RPA, on RPBE's structures run on Pd3Te4(20-1) slab (C2/m) finished: adsorption energy of CO in the random phase approximation = -0.03 eV
r2SCAN+rVV10 run on samarium(III) telluride (Sm2Te3) (Pnma) finished: crystallographic density D_x = 7.23 g/cc, formation energy with respect to competing phases = -67 meV atom⁻¹ [observed: density 7.31 g/cm³ (orthorhombic)]
DFT-r2SCAN run on CaZn7O8 (P3m1) finished: B_0 = 136 GPa
DFT-r2SCAN run on LaMgCu2 (P63/mmc) finished: modulus of rigidity = 23 GPa, Young's modulus (Y) = 61 GPa
r2SCAN+rVV10 run on MnZrI6(11-20) slab (P-31c) finished: surface energy per unit area = 0.24 J/m^2
DFT-r2SCAN run on Nb4V2Si5(121) slab (Ibam) finished: WF = 4.16 eV
r2SCAN+rVV10 run on Al2Te5 (C2/m) finished: magnetic moment = 0.00 μB/atom
HSE06+D3 run on CaSb2F12 (P-4m2) finished: theoretical band-gap energy = 7.53 eV